SnSc2Te4 in R3m
functional: SevenNet-l3i5 (machine-learned potential)
remark: doubtful: it includes the strain energy of another functional's geometry
total energy with respect to the I-4m2 structure: -51.15 meV per atom